{"compound": "rhombohedral AlBiO3", "method": "DFT-HSE06", "calculated energy gap [eV]": 4.2}
{"compound": "monoclinic BaSb3", "space_group": "P2_1/c", "system": "(001) in-plane biaxial strain of -3.6%", "method": "B1WC", "calculated energy gap [eV]": 1.1}
{"compound": "cubic NbO (niobium(II) oxide)", "space_group": "Pm-3m", "system": "applied [001]–[110] shear of +6.75%", "experiment": "unstrained NbO (NaCl type, Pm-3m): band gap 0 eV (a metal, no gap)", "method": "DFT-HSE06", "calculated energy gap [eV]": 0.0}
{"compound": "FeWS2Se2", "space_group": "C2/m", "method": "DFT-HSE06", "calculated energy gap [eV]": 0.0}
{"compound": "hexagonal lutetium(III) oxide", "experiment": "Lu2O3 (Ia-3): band gap 5.5 eV", "method": "PBEsol0", "calculated energy gap [eV]": 6.2}
{"compound": "C28H14Cl2N4", "space_group": "P-1", "system": "+2.25% biaxial strain in the (001) plane", "method": "HSE06+D3(BJ)", "remark": "doubtful: the k-mesh, or the interpolation on it, may be too coarse", "calculated energy gap [eV]": 0.2}
{"compound": "rhombohedral GdHO", "space_group": "R-3m", "system": "(0001) in-plane biaxial strain of -1.5%", "method": "DFT-HSE06", "calculated energy gap [eV]": 3.5}
{"compound": "monoclinic Mo3S12W", "space_group": "Cm", "method": "DFT-r2SCAN", "calculated energy gap [eV]": 0.6}
{"compound": "rhombohedral CsLaSeTe", "space_group": "R3m", "method": "DFT-HSE06", "calculated energy gap [eV]": 2.4}
{"compound": "FeIr3", "space_group": "I4/mmm", "method": "DFT-HSE06", "calculated energy gap [eV]": 0.0}
{"compound": "Hf8Ru3Pt", "space_group": "P4/mmm", "method": "DFT (LDA)", "calculated energy gap [eV]": 0.0}
{"compound": "rhombohedral GaIn6Sb7", "space_group": "R3", "method": "r2SCAN0", "calculated energy gap [eV]": 1.1}
{"compound": "monoclinic Al2Se3TeTl2", "space_group": "Pm", "method": "rev-vdW-DF2", "calculated energy gap [eV]": 0.6}
{"compound": "trigonal B6N3PSb2", "space_group": "P3m1", "method": "GAM", "calculated energy gap [eV]": 0.0}
{"compound": "tetragonal PtRh2Sc3", "space_group": "P4/mmm", "system": "(001) in-plane biaxial strain of -3%", "method": "DFT-PBEsol", "calculated energy gap [eV]": 0.0}
{"compound": "tetragonal BiCsSr", "space_group": "P4/nmm", "system": "pressure: 2 GPa", "method": "HSEsol", "calculated energy gap [eV]": 1.5}
{"compound": "trigonal Se8SnTa2V", "space_group": "P3m1", "system": "-2% uniaxial strain parallel to [11-20]", "method": "rev-vdW-DF2", "calculated energy gap [eV]": 0.0}
{"compound": "triclinic C6H16Cu2N2O12", "space_group": "P-1", "system": "pressure: 1 GPa", "method": "r2SCAN+D3(BJ)", "calculated energy gap [eV]": 0.5}
{"compound": "CsCl-type InRh", "space_group": "Pm-3m", "system": "+1.5% uniaxial strain parallel to [111]", "method": "DFT-HSE06", "calculated energy gap [eV]": 0.0}
{"compound": "cubic CrRh3", "space_group": "Pm-3m", "method": "PBEsol+DMFT", "calculated energy gap [eV]": 0.0}
{"compound": "InGa3PSb3", "space_group": "Amm2", "method": "rSCAN", "calculated energy gap [eV]": 0.2}
{"compound": "monoclinic AgAuPd2Pt7", "space_group": "Cm", "system": "+1% (010) biaxial strain, out-of-plane dimension fixed", "method": "r2SCAN-L", "calculated energy gap [eV]": 0.0}
{"compound": "monoclinic C6H11I3N2O", "space_group": "P2_1/c", "method": "DFT-PBEsol", "calculated energy gap [eV]": 2.1}
{"compound": "Mn4NbGa3", "space_group": "I4/mmm", "method": "DFT-PBEsol", "calculated energy gap [eV]": 0.0}